According to drift-diffusion with the PBEsol barrier (HSE06 oxide band edges), the TiC/2.2 nm HfO$_{2}$/0.4 nm SiO$_{2}$ gate stack with 1 La in the cap plane, 3 vacancies in the oxygen plane, 4 vacancies in the contact plane, and 1 N and 2 O in the second plane has a V$_{GS}$(th) of 0.456 V and a sheet carrier concentration in the channel of 4.37 10¹²/cm².
At the VASP (PBE) level, the TiN/HfO$_{2}$ (2.4 nm)/SiO$_{2}$ (0.7 nm) stack with 1 Al and 2 Zr in the cap plane, 3 vacancies in the oxygen plane, 4 vacancies in the contact plane and 2 O in the second plane shows a V$_{GS}$(th) of -0.167 V, a log10 of the gate leakage current density of -4.32 A/cm² and an effective work function of 4.05 eV.